Simulation summary

## hexagonal lanthanum sesquioxide, H-Ge pair (H<sub>i</sub>–Ge<sub>La</sub>), charge +1, spin 1/2, about Cs symmetry, nucleus: O with 1 Ge at 1.88 Å and 3 La at 2.52 to 2.60 Å, 1.88 Å from the atom with the most spin
DFT-HSE06 results
remark: this charge is never the stable one
¹⁷O Fermi contact term: -88.4 MHz
electron–nuclear dipolar coupling constant T for ¹⁷O (A∥ = A<sub>iso</sub> + 2T): -18.0 MHz
oxygen-17 quadrupole coupling constant (QCC): -4.85 MHz
quadrupolar asymmetry parameter η<sub>Q</sub>: 0.09
net spin within the atom's Voronoi cell: 0.122 electrons
s contribution to the site's PAW-sphere spin magnetisation: 0.010 electrons

## one carbon atom introduced into the amorphous Ta<sub>50</sub>C<sub>25</sub>N<sub>25</sub> structure, in one cell, at the highest saddle of the easiest endless path, with nearby atoms N 1.92, Ta 2.10, Ta 2.16, Ta 2.18, Ta 2.33 Å away, without zero-point energy
RPBE on rescaled r²SCAN geometries results
remark: not checked against measurements; exchange with the host's own atoms wasn't searched, and may be easier; for H in metallic glasses such barriers are mostly above the measured ones; a learned potential made the glass
permeation activation energy per atom relative to diamond: 2.94 eV

## wurtzite AlN (P63mc), Hf on Al's site next to Ti on Al's site, charge +1, spin 1/2, about Cs symmetry, nucleus: N with 2 Al at 1.88 Å, 1 Hf at 2.01 Å and 1 Ti at 2.08 Å, 2.08 Å from the atom with the most spin
r²SCAN on HSE06 geometries results
¹⁴N nuclear quadrupole coupling constant: -1.11 MHz
net spin within the atom's Voronoi cell: 0.043 electrons

## bare GaAs(110), C atom (bonded to 3 H and Al; C-Al 1.97 Å) of intact adsorbed AlMe2Cl, coverage 0.74 per nm²
HSE06 ΔSCF on r²SCAN+rVV10 geometries results
remark: its lab check passed, but had no case like this
C 1s core ionization energy (relative to the vacuum level of the surface with no adsorbate, calibrated using one experimental peak): 288.18 eV

## Ir(hfac)(CO)2 adsorbed on Ir(211) precovered with 4.4 Al per nm², 1.82 nm² cell, hfac: hexafluoroacetylacetonate
optB88-vdW//rev-vdW-DF2 results
remark: the same calculation in rev-vdW-DF2 missed its lab check on clean surfaces; it may split as it lands
E<sub>ads</sub> (negative if bound): -5.66 eV

## electron attachment to an isolated TiCl<sub>3</sub>(NSi<sub>2</sub>H<sub>6</sub>) molecule with dissociation into neutral TiCl<sub>3</sub> and the NSi<sub>2</sub>H<sub>6</sub>⁻ anion
CCSD(T)//ωB97X-D3(BJ) results
remark: not checked against measurements; some of this molecule's thresholds have a large triples correction
thermodynamic threshold (T = 0 K): 1.03 eV

## Ru/o-ZrO<sub>2</sub>/Ru stack in short circuit ((111)-oriented Pca2_1 film, (0001)-oriented metal), 6 cation planes thick, hcp Ru strained to fit the film, abrupt single-domain model, polarization counted from cubic fluorite, with 1/2 F added for each outermost cation at its top interface, at the bottom electrode
LDA on r²SCAN+rVV10 geometries results
remark: the same calculation in r2SCAN+rVV10 missed its lab check; rough, as the potential in the film isn't linear; includes any change in the interface's bonding
switching-induced shift of the electron injection barrier (P away from minus toward the electrode): -0.14 eV

## amorphous phase of InGaZnO<sub>4</sub> (270 K/ps quench), O atom (neighbours Ga at 1.91 Å (which has 4 O), In at 2.17 Å (6 O), In at 2.20 Å (5 O), In at 2.27 Å (6 O)), quenched structure 6, no defects, broadening of 1 eV, energy axis shifted so the ZnO peak matches experiment
r²SCAN with a full core hole results
remark: not checked against measurements; a learned potential made the glass
oxygen K-edge photoabsorption cross section at peak 1 of 4: 1.44 Mb
O K-edge XAS peak cross-section (peak 2 of 4): 0.56 Mb
absolute height of the 3rd of 4 oxygen K-edge absorption peaks: 0.87 Mb
O K-edge absorption cross section at the 4th of 4 peaks: 0.72 Mb